Computed values

formula; symmetry; method; hole mass (harmonic mean over directions) [m_e]
GaAl3P3As; Cm; GLLB-SC; 0.319